## Al₂CaPt (space group R3m), cadmium-for-calcium substitution, substituted fraction x = 1/8
vdW-DF-cx results
remark: doubtful
DOS within ~0.4 eV of EF: 0.377 states/eV per atom

## Hf3Co2Ni4Si6 (space group C2/m), neutral Si vacancy (site 1 of 3), 45-atom cell, from the pure elements
r2SCAN meta-GGA results
formation energy: 3.09 eV

## RuO2 (space group P42/mnm)
HSE06 hybrid DFT results
DOS within ~0.4 eV of EF: 0.226 states/eV per atom
Hill shear modulus: 125.0 GPa
E_Hill: 329.5 GPa
C11: 362.3 GPa
C12: 282.4 GPa
C13: 214.1 GPa

## BaF₆Os (space group R-3m), (11-20)-oriented surface, 11.3 Å slab
HISS results
maximum site-projected spin moment: 1.256 Bohr magnetons

## AuPd₈ (space group I4/mmm), (100)-oriented surface, 8.3 Å slab
r2SCAN meta-GGA results
γ_surf: 1.77 J/m2

## Cl₃Np (space group P6₃/m), (0001)-oriented surface, 8.4 Å slab
HSEsol results
magnetic moment: 1.00 Bohr magnetons per atom

## Mg2Zr2Zn (space group I4/mmm), (101) surface, 9.3 Å film
DFT-LDA results
remark: doubtful: it includes the strain energy of another functional's geometry
γ_surf: 1.67 J/m2

## Au₂BaMgZn₂ (space group P-3m1), (10-10)-oriented surface, 11.7 Å slab
r2SCAN meta-GGA results
γ_surf: 1.00 J/m2

## O₅SeU (space group P2₁/m), 2D sheet, 2-layer-thick film
rVV10 results
IP: 7.20 eV

## AtFr (space group Pm-3m), (110)-oriented surface, 16.5 Å slab
r2SCAN meta-GGA results
γ_surf: 0.13 J/m2

## K₃O₈ScV₂ (space group P-3m1)
DFT (PBEsol) results
calculated largest Eg near the Fermi energy: 3.103 eV
calculated energy of the lowest unoccupied state relative to the highest occupied state: 3.103 eV

## In₃Ir₂Mg₃Pt (space group P-62m), neutral magnesium vacancy, 27-atom supercell
r2SCAN meta-GGA results
mean radial displacement of the defect's first coordination shell (positive outward): -0.065 Å
max. displacement of host atoms: 0.212 Å